BaMn3O6 (C2/m) | r2SCAN+U | atomic volume 12 Å3/atom
hexagonal BaAg₂ (P6/mmm, hexagonal), (101̄1) face, terminated by Ag over Ba | DFT (r2SCAN) | WF 2.8 eV
rhombohedral MgGa₂Se₂S₂ (R3̄m, rhombohedral), vacant selenium site (Va_Se) | r2SCAN+rVV10 with HSE06 band edges (remark: further charges may be stable) | zero-phonon line (ZPL) for electron capture at q = +2 1.36 eV | lattice relaxation energy for electron capture by the +2 charge state 0.83 eV | average phonon energy for electron capture in charge state +2 14 meV | lower bound on the Huang–Rhys factor S for electron capture in charge state +2 60.4 | classical barrier for nonradiative electron capture in the +2 charge state 0.08 eV | luminescence band maximum for radiative capture of an electron by the defect with charge +2 0.53 eV
orthorhombic KU₂Se₆ (Immm, orthorhombic), (011) face, terminated by half a layer of K over Se | r2SCAN+rVV10 | average surface stress (fxx + fyy)/2 (positive in tension) 0.8 N/m
monoclinic Y₃BiO₃ (C2/m, monoclinic), chlorine atom occupying an oxygen lattice site (Cl_O), Wyck. 4i, x/a = 0.06, y/b = 0, z/c = 0.19 | r2SCAN with HSE06 band edges | number of singly occupied orbitals in the +1 charge state 0.00 | number of singly occupied orbitals in the 0 charge state 1 | number of singly occupied orbitals in the -1 charge state 0.00
monoclinic SrAl₂O₄ (C2, monoclinic), (001) face, terminated by O over Sr, from the bulk band edges | hybrid DFT (HSE06) | electron affinity χ 0.9 eV
stibnite Sb₂S₃, tellurium atom occupying an antimony lattice site (Te_Sb), Wyck. 4c, x/a = 0.03, y/b = 0.25, z/c = 0.17 | hybrid DFT (HSE06) | (+/-) CTL above the VBM 1.07 eV | (+/-) CTL below the CBM 0.76 eV
monoclinic MnGeO₃, (110) face, terminated by O over Mn | r2SCAN+U | average surface stress (fxx + fyy)/2 (positive in tension) 1.6 N/m
hexagonal Ba₃ScTe₅ (P6₃/mcm, hexagonal), (101̄0) face, terminated by Ba over Te | r2SCAN+rVV10 | WF 2.5 eV
Ba₄Nb₁.₇₅Ta₀.₂₅O₉ (P6₃/m, hexagonal), chemically disordered alloy | DFT (r2SCAN) | ΔHf -3.2 eV atom⁻¹
monoclinic Na₂O₂·8H₂O (C2/c, monoclinic), (001) face, terminated by OH (out of O₂H₃) over O₂H₃, from the bulk band edges | hybrid DFT (HSE06) | valence band maximum below the vacuum level 5.9 eV
monoclinic Ba₂SrAl₂P₄ (C2/m, monoclinic), Pᵢ diffusion, path: the easiest | HSE06 on a learned potential's paths | migration barrier 0.58 eV